Within r2SCAN+SOC, the point defect W_Mo in hafnium zirconium molybdenum nitride HfZrMoN3 in P63mc (1/8 substitution) (remark: doubtful: it includes the strain energy of another functional's geometry) is found to have a substitutional energy of 0.26 eV.

The point defect As_O in AgCNO in P21/m (1/8 substitution) was studied in rVV10 (remark: doubtful: it relaxed to a cell whose proportions differ from the given one's by over 8%), where its substitutional energy equals 1.79 eV.

Within SCAN+rVV10, Pb substituting for Mn in Na3Mn2SbO6 in C2/m (1 in 6) (remark: doubtful: it includes the strain energy of another functional's geometry) is found to have a substitutional energy of 3.20 eV.

The point defect Zr_Th in thorium tin iodide ThSnI6 in P-31c (1/4 substitution) was studied in PET-OMat-S+D3(BJ) (machine-learned potential), where its substitutional energy equals 1.55 eV.